First-principles data

reactant complex of the gas-phase ligand exchange MoCp2Cl2 + Al(CH3)3 → Mo(CH3)Cp2Cl + Al(CH3)2Cl, singlet state / ωB97X-D3(BJ) (remark: spin-contaminated) / ΔS with respect to the free reactants at 298 K and 1 bar -195.5 J/(mol K) / total Hirshfeld charge of the reactant 1 fragment 0.35 e
gas-phase ligand-exchange intermediate (reactants ScBr3 + In(CH3)3, products Sc(CH3)Br2 + In(CH3)2Br), in the singlet state, with the new bonds and those yet to be cleaved / ωB97X-D3(BJ) / ΔS with respect to the free reactants at 298 K and 1 bar -183.4 J/(mol K) / total Hirshfeld charge of the reactant 1 fragment -0.15 e